r²SCAN+rVV10 gives a surface Al atom (bonded to 6 Ru and 3 Al, and to F of the adsorbate; 0.1 Å above the adsorbate-free surface's top heavy atom) beside adsorbed atomic F on bare (110) face of RuAl (surface coverage 1.00 nm⁻²) a minimum Al–Ru bond length of 2.50 Å, a largest bond length d(Al–Ru) of 2.77 Å, a minimum bond distance r_min(Al–Al) of 2.87 Å, a largest bond length d(Al–Al) of 2.98 Å and a bond length between surface Al and adsorbate F of 1.76 Å.